DFT results

At the r²SCAN level, a Ga atom (neighbours O at 1.85, 1.87 and 1.89 Å; nearest metal In at 2.91 Å; 1.8 Å from the defect) with the most spin in its sphere at an O vacancy (charge +1; the missing O was bonded to 1 In and 2 Ga; nearest metals Ga at 1.8 Å, Ga at 2.0 Å, In at 2.3 Å, In at 3.3 Å and Ga at 3.5 Å) in amorphous In-Ga mixed oxide with a molar In-to-Ga ratio of 1:2 (remark: not checked against measurements; a learned potential made the glass; it may ionize in a larger cell; this method's Ga and In couplings were 30 to 70% too small in two measured radicals; the isotropic part lacks core polarization; this form is never the stable one in HSE06) shows an isotropic ⁶⁹Ga hyperfine coupling of 2445 MHz, a principal ⁶⁹Ga hyperfine value (smallest in size) of 2386 MHz, a principal ⁶⁹Ga hyperfine value (middle in size) of 2389 MHz and a principal ⁶⁹Ga hyperfine value (largest in size) of 2559 MHz. According to HSE06 on r2SCAN geometries, a Ga atom (neighbours O at 1.87, 1.88, 1.95 and 2.01 Å; H at 2.12 Å; nearest metal Ga at 2.63 Å; 1.9 Å from the defect) at an O vacancy holding one H (charge 0; as H on metal; the missing O was bonded to 3 Ga; nearest metals Ga at 1.7 Å, Ga at 1.9 Å, Ga at 2.1 Å, Ga at 2.8 Å and Ga at 3.1 Å) in amorphous Ga₂O₃ (remark: not checked against measurements; a learned potential made the glass; this method's Ga and In couplings were 30 to 70% too small in two measured radicals; the isotropic part lacks core polarization; this form is never the stable one in HSE06) has an isotropic ⁶⁹Ga hyperfine coupling of 1230 MHz, a principal ⁶⁹Ga hyperfine value (smallest in size) of 1193 MHz, a principal ⁶⁹Ga hyperfine value (middle in size) of 1197 MHz and a principal ⁶⁹Ga hyperfine value (largest in size) of 1301 MHz. At the HSE06 on r2SCAN geometries level, a Ga atom (neighbours O at 1.83, 1.85, 1.87 and 1.93 Å; nearest metal Zn at 3.19 Å; 2.29 Å from the defect) at interstitial H (charge 0; as H on metal; nearest metals Zn at 1.8 Å, Ga at 2.3 Å, Zn at 2.4 Å, Ga at 2.5 Å and Ga at 3.3 Å) in amorphous InGaZnO₄ quenched at 270 K/ps (remark: a learned potential made the glass; the structure isn't a minimum in HSE06; this method's Ga and In couplings were 30 to 70% too small in two measured radicals; the isotropic part lacks core polarization; this form is never the stable one in HSE06) shows an isotropic ⁶⁹Ga hyperfine coupling of -59.5 MHz, a principal ⁶⁹Ga hyperfine value (smallest in size) of -57.6 MHz, a principal ⁶⁹Ga hyperfine value (middle in size) of -59.7 MHz and a principal ⁶⁹Ga hyperfine value (largest in size) of -61.3 MHz. According to r²SCAN, a Ga atom (neighbours O at 1.82, 1.85, 1.87 and 1.87 Å; nearest metal Ga at 3.02 Å; 4.5 Å from the defect) at an O vacancy holding one H (charge 0; as H on metal; the missing O was bonded to 2 Ga and 1 Zn; nearest metals Ga at 1.8 Å, Zn at 2.0 Å, Ga at 2.2 Å, Ga at 2.6 Å and Ga at 2.8 Å) in amorphous Ga-Zn mixed oxide with a molar Ga-to-Zn ratio of 5:1 (remark: not checked against measurements; a learned potential made the glass; this method's Ga and In couplings were 30 to 70% too small in two measured radicals; the isotropic part lacks core polarization; this form is never the stable one in HSE06) has an isotropic ⁶⁹Ga hyperfine coupling of 87.8 MHz, a principal ⁶⁹Ga hyperfine value (smallest in size) of 85.5 MHz, a principal ⁶⁹Ga hyperfine value (middle in size) of 85.6 MHz and a principal ⁶⁹Ga hyperfine value (largest in size) of 92.3 MHz. At the LAK on r2SCAN geometries level, a Ga atom (neighbours O at 1.85, 1.85 and 1.85 Å; nearest metal Zn at 3.01 Å; 2.0 Å from the defect) with the most spin in its sphere at an O vacancy (charge +1; the missing O was bonded to 3 Ga; nearest metals Ga at 1.8 Å, Ga at 2.0 Å, Ga at 2.1 Å, Zn at 3.3 Å and Zn at 3.6 Å) in amorphous Ga-Zn mixed oxide with a molar Ga-to-Zn ratio of 1:1 (remark: not checked against measurements; a learned potential made the glass; the isotropic part lacks core polarization; this form is never the stable one in HSE06) shows an isotropic ⁶⁹Ga hyperfine coupling of 2143 MHz, a principal ⁶⁹Ga hyperfine value (smallest in size) of 2066 MHz, a principal ⁶⁹Ga hyperfine value (middle in size) of 2068 MHz and a principal ⁶⁹Ga hyperfine value (largest in size) of 2294 MHz. According to r²SCAN, a Ga atom (neighbours O at 1.85, 1.86 and 1.88 Å; nearest metal Ga at 2.92 Å; 1.64 Å from the defect) with the most spin in its sphere at an O vacancy (charge +1; the missing O was bonded to 3 Ga; nearest metals Ga at 1.6 Å, Ga at 1.8 Å, Ga at 2.4 Å, Ga at 3.6 Å and Ga at 3.7 Å) in amorphous In-Ga-Zn-O (In:Ga:Zn = 1:4:1) (remark: not checked against measurements; a learned potential made the glass; this method's Ga and In couplings were 30 to 70% too small in two measured radicals; the isotropic part lacks core polarization; this form is never the stable one in HSE06) has an isotropic ⁶⁹Ga hyperfine coupling of 1343 MHz, a principal ⁶⁹Ga hyperfine value (smallest in size) of 1281 MHz, a principal ⁶⁹Ga hyperfine value (middle in size) of 1287 MHz and a principal ⁶⁹Ga hyperfine value (largest in size) of 1461 MHz. At the r²SCAN level, a Ga atom (neighbours O at 1.83, 1.86 and 1.87 Å; nearest metal Zn at 2.64 Å; 4.53 Å from the defect) with the most spin in its sphere at an O vacancy holding one H (charge 0; as H on metal; the missing O was bonded to 2 Ga and 1 Zn; nearest metals Ga at 1.9 Å, Ga at 2.0 Å, Zn at 2.1 Å, Ga at 2.6 Å and Zn at 3.1 Å) in amorphous Ga-Zn mixed oxide with a molar Ga-to-Zn ratio of 2:1 (remark: not checked against measurements; a learned potential made the glass; this method's Ga and In couplings were 30 to 70% too small in two measured radicals; the isotropic part lacks core polarization; this form is never the stable one in HSE06) shows an isotropic ⁶⁹Ga hyperfine coupling of 2154 MHz, a principal ⁶⁹Ga hyperfine value (smallest in size) of 2083 MHz, a principal ⁶⁹Ga hyperfine value (middle in size) of 2085 MHz and a principal ⁶⁹Ga hyperfine value (largest in size) of 2295 MHz. According to HSE06 on r2SCAN geometries, a Ga atom (neighbours O at 1.82, 1.84, 1.86 and 1.91 Å; nearest metal Ga at 3.05 Å; 3.73 Å from the defect) at an O vacancy (charge +1; the missing O was bonded to 1 In and 2 Ga; nearest metals Ga at 1.6 Å, Ga at 1.7 Å, In at 2.6 Å, Ga at 3.3 Å and In at 3.7 Å) in amorphous In-Ga mixed oxide with a molar In-to-Ga ratio of 1:5 (remark: not checked against measurements; a learned potential made the glass; this method's Ga and In couplings were 30 to 70% too small in two measured radicals; the isotropic part lacks core polarization; this form is never the stable one in HSE06) has an isotropic ⁶⁹Ga hyperfine coupling of 64.0 MHz, a principal ⁶⁹Ga hyperfine value (smallest in size) of 60.2 MHz, a principal ⁶⁹Ga hyperfine value (middle in size) of 60.7 MHz and a principal ⁶⁹Ga hyperfine value (largest in size) of 71.1 MHz. According to r²SCAN, a Ga atom (neighbours O at 1.84, 1.86 and 1.86 Å; nearest metal Ga at 2.85 Å; 1.84 Å from the defect) with the most spin in its sphere at an O vacancy holding one H (charge 0; as H on metal; the missing O was bonded to 3 Ga; nearest metals Ga at 1.8 Å, Ga at 1.8 Å, Ga at 2.0 Å, Ga at 3.5 Å and Zn at 3.5 Å) in amorphous In-Ga-Zn-O (In:Ga:Zn = 1:3:2) (remark: not checked against measurements; a learned potential made the glass; it may ionize in a larger cell; this method's Ga and In couplings were 30 to 70% too small in two measured radicals; the isotropic part lacks core polarization; this form is never the stable one in HSE06) has an isotropic ⁶⁹Ga hyperfine coupling of 1508 MHz, a principal ⁶⁹Ga hyperfine value (smallest in size) of 1454 MHz, a principal ⁶⁹Ga hyperfine value (middle in size) of 1455 MHz and a principal ⁶⁹Ga hyperfine value (largest in size) of 1616 MHz. At the HSE06 on r2SCAN geometries level, the metal with the most spin at an O vacancy (charge +1) in amorphous In-Ga-Zn-O (In:Ga:Zn = 3:1:2) (remark: not checked against measurements; a learned potential made the glass; this method's Ga and In couplings were 30 to 70% too small in two measured radicals; the isotropic part lacks core polarization; such forms are almost never the stable ones; some sites may ionize in a larger cell; some sites aren't minima in HSE06) shows an isotropic ⁶⁹Ga hyperfine coupling (mean over 6 sites where that is Ga) of 1413 MHz, an isotropic ⁶⁹Ga hyperfine coupling (lowest of 6 sites where that is Ga) of 541 MHz, an isotropic ⁶⁹Ga hyperfine coupling (highest of 6 sites where that is Ga) of 2676 MHz and a scatter (1σ) of the isotropic ⁶⁹Ga hyperfine coupling (over 6 sites where that is Ga) of 738 MHz. According to LAK on r2SCAN geometries, a Ga atom (neighbours O at 1.82, 1.83 and 1.90 Å; H at 2.20 Å; nearest metal Zn at 2.74 Å; 1.72 Å from the defect) with the most spin in its sphere at an O vacancy holding one H (charge 0; as H on metal; the missing O was bonded to 1 In, 2 Ga and 1 Zn; nearest metals Ga at 1.7 Å, In at 1.8 Å, Ga at 2.1 Å, Zn at 2.6 Å and Zn at 3.6 Å) in amorphous In-Ga-Zn-O (In:Ga:Zn = 1:2:1) (remark: not checked against measurements; a learned potential made the glass; the isotropic part lacks core polarization; this form is never the stable one in HSE06) has an isotropic ⁶⁹Ga hyperfine coupling of 1359 MHz, a principal ⁶⁹Ga hyperfine value (smallest in size) of 1287 MHz, a principal ⁶⁹Ga hyperfine value (middle in size) of 1292 MHz and a principal ⁶⁹Ga hyperfine value (largest in size) of 1497 MHz.